| Compound | Symmetry | System | Functional | Remark | Calculated band gap [eV] | expt. |
|---|---|---|---|---|---|---|
| TiTa5Al2C4 | P3m1 | - | r²SCAN | - | 0.00 | - |
| monoclinic ordered NaBiS1.5Te0.5 | Cm | under uniaxial strain of +1.6% in the [100] direction, other dimensions fixed | PBE0@PBE | - | 2.37 | - |
| ordered SnSe0.75S0.25Te | - | nanosheet, isotropic in-plane strain of -1% | BLYP | - | 0.00 | - |
| AlTaO4 | C2/c | +0.75% biaxial strain in the (001) plane | PBEsol | - | 3.27 | - |
| orthorhombic lead aluminum niobium oxide Pb2AlNbO6 | Pmm2 | +0.75% (001) biaxial strain | LDA | - | 1.07 | - |
| trigonal AlB2N3 | P3m1 | - | LDA | - | 0.00 | - |
| magnesite (magnesium carbonate) | R-3c | - | PBE+U | - | 4.98 | - |
| rock-salt boron nitride | - | - | LDA | - | 1.57 | BN (hexagonal, P63/mmc): band gap = 5.9 eV |
| RbLiSr2Cl6 | P4/mmm | at 3 GPa | HSE06@PBE | - | 5.31 | - |
| NaI | Fm-3m | - | GW (G₀W₀@PBE) | - | 5.79 | band gap = 5.9 eV (rock salt, mostly low-temperature values) |
| 4H-zinc sulfide | - | - | HSE06@PBE | - | 3.44 | band gap = 3.85 eV (4H) |
| Hf2SnS3Se3 | - | sheet | r²SCAN | - | 0.81 | - |
| Cs2NaInI6 | P4/mmm | at 1.5 GPa | HSE06 | doubtful: the step to a band edge, which was taken from another method's bands, may not hold here | 0.39 | - |
| hexagonal ordered InGa0.5Al0.5O3 | P-6m2 | - | GW (G₀W₀@PBE) | - | 3.50 | - |
| CsTlCl3 | Fm-3m | - | HSE06 | - | 1.74 | CsTlCl3 (perovskite): optical gap = 2.5 eV (approximate) |
| LaAlTa2O8 | C2 | +2% biaxial strain in the (100) plane | HSE06 | - | 4.94 | - |
| tetragonal Ta2Se8I | I422 | +1.6% (001) biaxial strain | PW91 | - | 0.00 | unstrained Ta2Se8I (I422): band gap = 0.26 eV (Peierls gap 2Δ of the charge-density-wave state) |
| ordered W0.5Mo0.5Se1.5Te0.5 | - | nanosheet | HSE06@PBE | - | 1.81 | - |
| SiO2 | I-4m2 | -0.75% biaxial strain in the (100) plane | WC | - | 6.54 | unstrained SiO2 (amorphous, fused silica): band gap = 9.0 eV (298 K) |
| tetragonal ordered SrHf0.5Zr0.5O3 | P4/mcc | +1.5% biaxial strain in (001), no Poisson relaxation | PBE | - | 3.77 | - |
| β1-Cu3Al | Fm-3m | - | MS2 | - | 0.00 | - |
| cubic Li-Ca-Ga compound LiCaGa2 | F-43m | - | LDA | - | 0.00 | - |
| rhombohedral ordered In0.4Ga0.4Al0.2N | R3m | - | LDA | - | 0.93 | - |
| rhombohedral cesium lithium lutetium chloride Cs2LiLuCl6 | R-3m | uniaxially strained by -1.2% along [11-20] | HSE06@PBE | - | 6.80 | - |